First-principles data

The etch step (*Si)GeI3 + HCl(g) → *SiH + GeI3Cl(g) (HCl breaking the last Ge-Si back bond) on Si(111) with a full layer of H, one on each top Si atom (A = 1.15 nm² per surface cell) was studied in r2SCAN+rVV10, where its Ge-Cl distance at the transition state (a bond that the reaction forms) equals 2.74 Å, its Si-H distance at the transition state (a bond that the reaction forms) equals 1.78 Å, its Cl-H distance at the transition state (a bond that the reaction breaks) equals 1.85 Å, its Ge-Si distance at the transition state (a bond that the reaction breaks) equals 3.09 Å and its lower bound on the transition state's imaginary frequency equals 866 cm-1.
a substitutional H on an O site in amorphous gallium zinc oxide (Ga/Zn = 1/1) (average of 5 sites, each surrounded by 1 Ga + 3 Zn) was studied in DFT-HSE06 (remark: a learned potential made the glass; not checked against measurements), where its lowest single-hop barrier (charge +1, from H on metal to a hydroxyl) equals 1.48 eV and its lowest single-hop barrier (charge +1, H moves among the metals) equals 1.34 eV.
A Zn atom (bonded to 4 O; 2.45 Å from the defect) at interstitial H (charge -1; as a hydroxyl; nearest metals Zn at 2.5 Å, In at 2.5 Å, In at 2.5 Å, In at 2.7 Å and Zn at 2.9 Å) in amorphous In-Ga-Zn-O (In:Ga:Zn = 4:2:3) was studied in HSE06 on r2SCAN geometries (remark: such values missed their lab check; a learned potential made the glass; it may ionize in a larger cell; metals trap two of the electrons, and in HSE06 such forms are almost never as stable as charge +1), where its quadrupole coupling C_Q of ⁶⁷Zn equals 28.0 MHz.
Within ωB97X-D3(BJ), the product complex for the gas-phase ligand-exchange reaction TaBr5 + Al(C2H5)3 → Ta(C2H5)Br4 + Al(C2H5)2Br (singlet state) is found to have a Al-Br distance (bond that the reaction forms) of 2.43 Å and a Al-Br Mayer bond order (bond that the reaction forms) of 0.61.
the gas-phase dissociative electron attachment e⁻ + Mo(CO)4(CNMe) → Mo(CO)4 + CNMe⁻ (as loosely held pieces) (CNMe: methyl isocyanide) was studied in B2GP-PLYP-D3(BJ)//ωB97X-D3(BJ) (remark: not checked against measurements), where its thermochemical threshold energy at 0 K equals 2.10 eV.
Within DFT-r2SCAN, a F–H defect pair (F_O–H_i) in β-Ga2O3 (most stable geometry for each charge state) (remark: the pair may not be bound; not checked against measurements) is found to have a relaxation volume (charge +2, Fermi level at the valence band top) of 3.9 Å³, a relaxation volume (charge +2, Fermi level at the conduction band bottom) of 18.3 Å³, a slope of the formation energy with tensile biaxial strain in the (001) plane (charge +2, Fermi level at the valence band top) of -65 meV/% and a slope of the formation energy with tensile strain under uniaxial stress along [100] (charge +2, Fermi level at the valence band top) of 0 meV/%.
strontium- and tantalum-doped TiO2 anatase (1 Sr and 2 Ta in place of titanium in 8 formula units) (stress-free P1 cell, most stable atomic arrangement found, axes from the ideal anatase lattice (a ≤ b), evaluated for a single domain at 0 K with strain clamped) was studied in r2SCAN+rVV10 with PBEsol's Born charges and ε∞ (remark: this method missed its lab check; the cell is polar, so this may be a frozen ferroelectric's response), where its mean static permittivity equals 38.2, its static permittivity along a equals 32.7, its static permittivity along b equals 57.8 and its static permittivity along c equals 24.0.
gaseous AlMe(OtBu)⁻ (singlet, anion of: (tert-butoxo)(methyl)aluminium) was studied in ωB97X-D3(BJ), where its Al-C distance (center to ligand) equals 2.036 Å, its Al-O distance equals 1.799 Å and its C-Al-O angle equals 96 degrees.
the noncentrosymmetric orthorhombic Pca2₁ polymorph of HfO2 (film orientation (001), biaxial strain ε = +2%) was studied in DFT-r2SCAN (remark: not checked against measurements), where its lattice constant a equals 5.352 Å, its lattice constant b equals 5.130 Å and its lattice constant c equals 5.005 Å.
NiCp2 adsorbed on Ni/Si-terminated NiSi(111) precovered with 1.3 (Cp) per nm² (1.54 nm² cell) was studied in rev-vdW-DF2, where its net Bader charge on the adsorbate equals -1.07 e, its work function change on adsorption equals -0.04 eV and its highest harmonic wavenumber of the adsorbate equals 3156 cm-1.
the gas-phase dissociative ionization e⁻ + AlEtCl2 → AlEtCl + Cl⁺ + 2 e⁻ was studied in B2GP-PLYP-D3(BJ)//ωB97X-D3(BJ) (remark: not checked against measurements), where its thermochemical threshold energy at 0 K equals 17.93 eV.
Within RPBE//r2SCAN+rVV10, the etch reaction CaF2(s) + HCl(g) → CaFCl(g) + HF(g) of bulk solid CaF2 [Fm-3m] (remark: only r2SCAN+rVV10 has a lab check's verdict) is found to have an overall reaction energy per atom removed of 2.99 eV.
Within RPBE//r2SCAN+rVV10, the reaction H2O → OH* + H* (dissociative adsorption) on SiO2(0001) (α-quartz, bare, siloxane termination) (lateral cell size 1.44 nm²) (remark: not checked against measurements) is found to have an adsorption energy before reaction (negative if bound) of 0.02 eV and a reaction energy (from the separated reactants to the product, at the best site found) of 2.05 eV.
planar-constrained hexagonal h-AlN with 4.17% of the cations replaced by In (zero stress, one Al46In2N48 special quasirandom structure (SQS)) was studied in DFT (LDA) (remark: not checked against measurements), where its lattice constant a equals 3.292 Å and its lattice constant c equals 4.152 Å.
Within r2SCAN-D4//ωB97X-D3(BJ), the gas-phase dissociation InMe3 → InMe2 + CH3 (remark: not checked against measurements) is found to have a bond dissociation energy at 0 K of 2.42 eV.
Within LAK on r2SCAN geometries, an O atom (neighbours Ga at 1.81 Å (which has 3 O), Zn at 2.01 Å (4 O), In at 2.11 Å (5 O); 4.11 Å from the defect) at an O vacancy holding one H (charge 0; as H on metal; the missing O was bonded to 1 Ga and 2 Zn; nearest metals Zn at 1.9 Å, Ga at 1.9 Å, Zn at 2.2 Å, Ga at 2.8 Å and Zn at 2.9 Å) in InGaZnO4 in the amorphous phase (remark: a learned potential made the glass; the structure isn't a minimum in HSE06; this form is never the stable one in HSE06) is found to have a net s spin on the atom (in its PAW sphere) of 0.005 electrons and a net p spin on the atom (in its PAW sphere) of 0.070 electrons.
Within G0W0 from r2SCAN + r2SCAN relaxation energies, interstitial W (W_i) in Pb2ZrTiO6 [#160] (remark: a lower state may be missing; spin-orbit coupling matters here, and is left out; less sure for a partly filled d or f shell; a charge may not be stable; the host's gap is unsure; not converged with the cell's size; not checked against measurements) is found to have a transition level above valence band (+4/+3) of 2.61 eV.
Within a collision-limit estimate on ωB97M(2)//PBE0-D3(BJ), the gas-phase reaction Rh(thd)(cod) → Rh(thd) + cod (cod: 1,5-cyclooctadiene, thd: 2,2,6,6-tetramethyl-3,5-heptanedionato) (remark: not checked against measurements; the functionals disagree widely; a ground state's spin is unsure) is found to have a log10 of an upper bound on the high-pressure rate constant in s⁻¹ (200 °C) of -23.5, a log10 of an upper bound on the high-pressure rate constant in s⁻¹ (300 °C) of -15.7 and a log10 of an upper bound on the high-pressure rate constant in s⁻¹ (400 °C) of -10.3.
Within DD-PBE0, an O vacancy in amorphous In-Ga-Zn oxide (In:Ga:Zn = 4:1:1) (mean over sites, Fermi level at the conduction band minimum, against ½O2) (remark: a learned potential made the glass; not checked against measurements; some of its traps are shallow in r2SCAN, and may ionise in a larger cell) is found to have a formation energy (charge 0) of 3.48 eV.
the 180° domain wall on the (10-10) plane in wurtzite Al0.583Y0.417N (zigzag inversion domain wall IDB*, one random distribution of the alloying elements, 216 sites in the model) was studied in r2SCAN+rVV10 (remark: not checked against measurements; the walls aren't all flat), where its wall energy equals 98 mJ/m² and its mean barrier for the wall to move one step, held flat equals 251 mJ/m².
Within DFT-HSE06, the tetragonal polymorph of ZrO2 (P42/nmc) with 6.25% of its cation sites taken by La and 3.12% by Mo (zero stress, one Zr29La2MoO64 special quasirandom structure (SQS)) (remark: not checked against measurements) is found to have a calculated band gap (counting any defect levels) of 4.04 eV.
SiF2 surface species on a TaSi2(10-12) slab with silicon termination was studied in RPBE//rev-vdW-DF2 (remark: the same calculation in rev-vdW-DF2 missed its lab check), where its adsorption energy (negative if bound) equals -1.31 eV and its formation energy (against HF(g), SiH4(g) and H2(g)) equals -2.20 eV.
Within ωB97M-V//PBE0-D3(BJ), the gas-phase reaction SiCl(OMe)3 → SiCl(OMe)2 + OMe (remark: not checked against measurements) is found to have a bond dissociation enthalpy at 298 K of 511.7 kJ/mol, a Gibbs energy of reaction at 298 K and 1 bar of 456 kJ/mol, a Gibbs energy of reaction at 500 K and 1 bar of 418 kJ/mol and a Gibbs energy of reaction at 700 K and 1 bar of 379 kJ/mol.
conversion of one RuO4(g) with 8 HCOOH(g) to Ru(s), releasing 8 CO2(g), 4 H2(g) and 4 H2O(g) was studied in optB88-vdW//rev-vdW-DF2 (remark: this method missed its lab check, putting depositions too far uphill), where its electronic reaction energy equals -6.36 eV, its reaction free energy with each gas at 1 bar (200 °C) equals -11.10 eV, its reaction free energy with each gas at 1 bar (300 °C) equals -11.93 eV and its reaction free energy with each gas at 1 bar (400 °C) equals -12.76 eV.
[Sn(OH)3]⁻ dissolved in water (trigonal-pyramidal geometry, singlet state) was studied in B3LYP-D4/C-PCM with 12 explicit outer waters, where its mean bond length from Sn to hydroxide equals 2.138 Å, its mean number of hydrogen bonds donated to the outer waters equals 2.7 and its mean number of hydrogen bonds accepted from the outer waters equals 6.
Within ωB97M-V/SMD//B3LYP-D4 with no outer waters, the aqueous conversion of [Fe(C6H4O2)(H2O)4]⁺ (octahedral, sextet, ligand bound by 2 phenolic O) to [Fe(C6H4O2)(H2O)3]⁺ (trigonal bipyramidal, sextet, ligand bound by 2 phenolic O) (balanced by liquid water; ligand, in any protonation state: catecholate) (remark: not checked against measurements; a ligand is largely a radical, so the oxidation state is only formal) is found to have a standard Gibbs energy change at 25 °C of 10.7 kJ/mol.
Within rev-vdW-DF2, the reaction TaI5* + AlH2* → TaI4* + AlH2I* on Al-terminated Al3Ta(110) (remark: this method puts whole depositions too far uphill) is found to have a reaction energy (each species adsorbed separately) of -1.78 eV.
Within rev-vdW-DF2, cleavage of hydrogen from surface-bound SiHN(CH3)2, with SiN(CH3)2 and H both staying adsorbed, on tetragonal MoSi2(112) terminated by silicon (remark: this method missed its lab check; the surface itself rearranges; a lower path, on which other bonds change too, may exist; the barrier may be too low, as DFT didn't follow the whole path) is found to have an activation barrier from the adsorbed reactant of 0.92 eV.
Within harmonic transition-state theory on optB88-vdW//rev-vdW-DF2, the CH3C(CH2)NC(CH3)NCCH2* → CH2C(CH2)NC(CH3)NCCH2* + H* step on the Ni-terminated δ-Ni2Si(100) slab (axes b < a < c) (remark: the same calculation in rev-vdW-DF2 missed its lab check on barriers) is found to have a log10 of the forward rate constant in s⁻¹ (200 °C) of 5.3, a log10 of the forward rate constant in s⁻¹ (300 °C) of 6.6, a log10 of the forward rate constant in s⁻¹ (400 °C) of 7.5, a log10 of the backward rate constant in s⁻¹ (300 °C, per site at unit coverages) of 8.5 and a log10 of the reaction probability per collision from the gas (300 °C) of 0.0.
the surface reaction cyclo[CH(O)CHCHCHCHCH](ads) → cyclo[CCH(O)CHCHCHCH](ads) + H(ads) on Mo(111) was studied in rev-vdW-DF2, where its C-H distance in the transition state (breaking bond) equals 1.76 Å, its magnitude of the transition state's imaginary frequency (rigid slab) equals 741 cm-1, its net Bader charge on the adsorbate in the transition state equals -2.03 e and its zero-point correction to the forward barrier equals -0.16 eV.
Within rev-vdW-DF2//r2SCAN+rVV10, the removal of one surface atom as Rh(g) on clean Rh(111) surface after uptake of 4.0 H atoms/nm² (A = 0.75 nm² per surface cell) (remark: not checked against measurements; an upper bound; its electronic state is in doubt; r2SCAN+rVV10's magnetism here may be an artefact) is found to have a removal energy (at the easiest site found, with any ligands taken from the surface) of 7.35 eV.
a free-standing (110) film of 6 cation layers cut from tetragonal (P42/nmc) Hf0.5Zr0.5O2 (indexed on a 3.6 × 3.6 × 5.2 Å cell, Hf and Zr in alternate planes, at +3% biaxial strain, bare, held to its symmetry) was studied in one-shot HSE06 on r2SCAN+rVV10 orbitals and geometries (remark: not checked against measurements), where its energy of the equally strained crystal that it was cut from relative to the bulk monoclinic (P21/c) phase without strain equals 198.5 meV per cation.